First-principles data

Formula & Case & Theory & Remark & C_Q(⁶⁷Zn) [MHz] & Quadrupolar asymmetry \\
\hline
am-InGaZnO$_4$ & Zn atom (bonded to 4 O; 2.83 Å from the defect) at interstitial H (charge -1; as a hydroxyl; nearest metals Zn at 2.2 Å, Ga at 2.2 Å, Ga at 2.6 Å, Zn at 2.8 Å and In at 3.1 Å) & r2SCAN meta-GGA & such values missed their lab check; a learned potential made the glass; metals trap two of the electrons, and in HSE06 such forms are almost never as stable as charge +1; includes a lasting rearrangement of the glass & 28.8 & 0.46 \\